We ran PBE on HfScZr2Cu4Si8 (space group I4mm, tetragonal) and found that its mean atomic volume is 15.5 Å^3/atom.
When AlBiO3 (space group R-3) is calculated with r2SCAN, the mean atomic volume is 15.0 Å^3/atom.